DFT results

Compound & Symmetry & Functional & Percent change of axes for 1 percent of volume (a) & Percent change of axes for 1 percent of volume (c) \\
\hline
YAl$_2$Si$_2$ & P-3m1, No. 164 & r2SCAN & 0.33 & 0.33 \\